DFT results

formula; symmetry; system; functional; remark; result
a 2-atom Ir cluster on bare Si(100), with buckled dimers (p(2×2)); -; lowest form found, including any reaction with the surface; r2SCAN+rVV10; "this method missed its lab check; an atom lies within the surface; may include a change of the surface itself; it reacts with the surface, and a lower structure may well be missing; the program warned about an electronic state"; binding energy per atom relative to isolated adatoms (positive = bound) 0.52 eV
Mg+Nb co-substituted GaN in the zinc blende structure (cation site fractions: Mg 25%, Nb 12.5%); -; zero stress, one Ga30Mg12Nb6N48 special quasirandom structure (SQS); r2SCAN+rVV10; -; "N effective coordination number 3.8; average bond length of N 1.973 Å"
gaseous SiO(OH); -; name: hydroxooxosilicon; ωB97M-V//ωB97X-D3(BJ); -; "O 2p component of the MO hosting the attached electron after geometry relaxation of the anion 40 %; Si 3s component of the MO hosting the attached electron after geometry relaxation of the anion 30 %; Si 3p component of the MO hosting the attached electron after geometry relaxation of the anion 18 %; portion of the geometry-optimised anion's extra-electron orbital falling outside the shells occupied in the free atoms 7 %; √⟨r²⟩ of the excess-electron orbital at the anion's equilibrium structure 1.8 Å"
amorphous form of InGaZnO4; -; "O atom (neighbours Ga at 1.87 Å (which has 5 O), Zn at 1.92 Å (4 O), Zn at 1.96 Å (4 O); 2.66 Å from the defect) at an O vacancy holding two H (charge +1; as two H on metals; the missing O was bonded to 1 Ga and 2 Zn; nearest metals Zn at 1.7 Å, Zn at 2.6 Å, Ga at 3.5 Å, Zn at 3.5 Å and Zn at 3.5 Å)"; HSE06 on r2SCAN geometries; "a learned potential made the glass; this form is never the stable one in HSE06"; "isotropic component of the ¹⁷O hyperfine tensor -27.7 MHz; principal value of A(¹⁷O) with the smallest magnitude -16.5 MHz; intermediate-magnitude principal value of the ¹⁷O hyperfine tensor -16.5 MHz; largest-magnitude ¹⁷O A-tensor principal component -50.3 MHz"
the reaction RhCp(CO)2* → Rh(cyclo[CCHCHCHCH])(CO)2* + H* on Rh(111) precovered with 10.2 O per nm²; -; 1.57 nm² cell; harmonic transition-state theory on r2SCAN+rVV10//rev-vdW-DF2; "the same calculation in rev-vdW-DF2 missed its lab check on clean surfaces' barriers; the slab's lower magnetic state isn't used; may be too fast, as any rise to the separated fragments isn't counted"; "base-10 logarithm of the forward reaction rate constant in s⁻¹ at 200 °C -1.9; base-10 logarithm of the forward reaction rate constant in s⁻¹ at 300 °C 0.7; base-10 logarithm of the forward reaction rate constant in s⁻¹ at 400 °C 2.5; log₁₀ of the reaction probability per gas-surface collision at 300 °C, without blocking by the layer 0.0"
α-cristobalite SiO2(101) with 4.9 single silanols per nm²; -; "C atom (in a molecule with no bond to the surface; bonded to 2 H and 2 C; C-C 1.49 to 1.52 Å) of intact adsorbed butanal, coverage 0.61 per nm²"; r2SCAN+rVV10; at best metastable, as a reacted form is lower; "bond length d(C-H) 1.10 Å; vertical distance above the highest heavy atom of the adsorbate-free surface 1.9 Å"
orthorhombic NaBa2O; Cmme; r2SCAN-optimized geometry with lattice parameters a < c < b; hybrid DFT (HSE06); without dispersion, so weakly bound layers or chains may lie too far apart; "ρ₀λ product along a (constant mean free path approximation) 39.1 ×10⁻¹⁶ Ω m²; b-axis ρ₀λ figure of merit in the constant-mean-free-path approximation 33.0 ×10⁻¹⁶ Ω m²; (ρ₀λ)_c, constant mean free path 47.9 ×10⁻¹⁶ Ω m²; constant-mean-free-path ρλ (harmonic mean over the three principal axes) 39.1 ×10⁻¹⁶ Ω m²"
bare m-HfO2(001) in a rearranged geometry after 1:2 exchange of oxygen for chlorine at 0.9 O sites/nm²; -; periodic surface cell, 1.05 nm² in area; r2SCAN+rVV10; -; vacuum-level shift ΔE_vac from the unmodified surface, with the slab-interior potential as reference 0.33 eV